Simulation summary

Calculations on a (001)-oriented surface of ordered Ge₀.₅Si₀.₅O₂ in P4̄2₁m, no. 113 (5.6 Å film) with DFT-r2SCAN yield a mean nearest-neighbour (NN) spacing of 1.684 Å, a distance between the top and bottom atomic planes of the slab of 5.599 Å and a minimum interatomic distance of 1.662 Å. Calculations on the (010) surface of Cs2SrZn2Se4 in C2/m (6.3 Å film) with DFT-HSE06 yield a mean nearest-neighbour (NN) spacing of 2.699 Å, a distance between the top and bottom atomic planes of the slab of 4.476 Å and a minimum interatomic distance of 2.251 Å. Calculations on a (010)-oriented surface of Ti₄FeNi in Cmmm, no. 65 (14.3 Å film) with DFT-r2SCAN (remark: doubtful) yield a mean nearest-neighbour (NN) spacing of 2.558 Å, a distance between the top and bottom atomic planes of the slab of 12.69 Å and a minimum interatomic distance of 2.512 Å. With DFT-r2SCAN, we obtain for a (100)-oriented surface of Zr₄PtCu in I422, no. 97 (13.3 Å film) a mean nearest-neighbour (NN) spacing of 2.736 Å, a distance between the top and bottom atomic planes of the slab of 11.59 Å and a minimum interatomic distance of 2.640 Å. Calculations on a (110)-oriented surface of Ti₂CrAg in P4/mmm, no. 123 (4.3 Å film) with DFT-r2SCAN yield a mean nearest-neighbour (NN) spacing of 2.477 Å, a distance between the top and bottom atomic planes of the slab of 2.110 Å and a minimum interatomic distance of 2.364 Å. With DFT-r2SCAN, we obtain for a (001)-oriented surface of Pd₂In in Pnma, no. 62 (12.4 Å film) a mean nearest-neighbour (NN) spacing of 2.712 Å, a distance between the top and bottom atomic planes of the slab of 10.93 Å and a minimum interatomic distance of 2.601 Å. With DFT-PBEsol, we obtain for a (100) film of La3PtTe2 (about 9 Å thick (on the ordered crystal's own axes), with S for the outermost Te) a mean nearest-neighbour (NN) spacing of 2.868 Å, a thickness d from the bottommost to the topmost atom of 6.665 Å and a distance from a substituted site to the nearest host atom in the film of 2.838 Å. Calculations on a (010)-oriented surface of CoCuInBi in Pmc2₁, no. 26 (16.4 Å film) with DFT-PBEsol yield a mean nearest-neighbour (NN) spacing of 2.581 Å, a distance between the top and bottom atomic planes of the slab of 15.21 Å and a minimum interatomic distance of 2.469 Å. Calculations on a (101)-oriented surface of Sc₄ZrCu₅ in P4/mmm, no. 123 (12.6 Å film) with DFT-r2SCAN yield a mean nearest-neighbour (NN) spacing of 2.687 Å, a distance between the top and bottom atomic planes of the slab of 11.85 Å and a minimum interatomic distance of 2.577 Å. With DFT-PBEsol, we obtain for a (10-10) film of Sc₃NiAl₃Si₂ (about 11 Å thick (on the ordered crystal's own axes), with Ti for the outermost Sc) a mean nearest-neighbour (NN) spacing of 2.534 Å, a thickness d from the bottommost to the topmost atom of 9.605 Å and a distance from a substituted site to the nearest host atom in the film of 2.427 Å. With DFT-r2SCAN, we obtain for a (100)-oriented surface of Ir₃Co in I4/mmm, no. 139 (5.6 Å film) a mean nearest-neighbour (NN) spacing of 2.606 Å, a distance between the top and bottom atomic planes of the slab of 3.726 Å and a minimum interatomic distance of 2.590 Å. Calculations on a (110)-oriented surface of Pt₂AuZn₃ in P4/mmm, no. 123 (4.0 Å film) with DFT-r2SCAN yield a mean nearest-neighbour (NN) spacing of 2.639 Å, a distance between the top and bottom atomic planes of the slab of 2.497 Å and a minimum interatomic distance of 2.607 Å. Calculations on a (010)-oriented surface of Cd₂HgSSe₂ in Cmc2₁, no. 36 (3.7 Å film) with DFT-HSE06 yield a mean nearest-neighbour (NN) spacing of 2.509 Å, a distance between the top and bottom atomic planes of the slab of 1.954 Å and a minimum interatomic distance of 2.463 Å. Calculations on a (010)-oriented surface of ordered In₀.₄Al₀.₆Sb in Imm2, no. 44 (11.1 Å film) with DFT-HSE06 yield a mean nearest-neighbour (NN) spacing of 2.707 Å, a distance between the top and bottom atomic planes of the slab of 9.301 Å and a minimum interatomic distance of 2.682 Å. With DFT-PBEsol, we obtain for a (110)-oriented surface of Fe₄Co₃PtNi₂ in P4mm, no. 99 (4.0 Å film) a mean nearest-neighbour (NN) spacing of 2.339 Å, a distance between the top and bottom atomic planes of the slab of 2.155 Å and a minimum interatomic distance of 2.304 Å. Calculations on a (112̄0)-oriented surface of Ta₂VC₂ in R3̄m, no. 166 (6.1 Å film) with DFT-r2SCAN yield a mean nearest-neighbour (NN) spacing of 2.039 Å, a distance between the top and bottom atomic planes of the slab of 4.635 Å and a minimum interatomic distance of 1.989 Å.